| Crystal | Space group | Functional | Weighted surface energy γ̄ (Wulff shape) [J m-2] | Largest {hkl} Wulff area fraction [%] | Flatness of the Wulff polyhedron | Elongation of the equilibrium crystal habit | Wulff shape sphericity Ψ | Energy of formation for a particle 5 nanometres in size [eV per atom] |
|---|---|---|---|---|---|---|---|---|
| FeCo7 | Fm-3m, cubic | r²SCAN | 2.58 | 36 | 1 | 1 | 0.97 | 0.207 |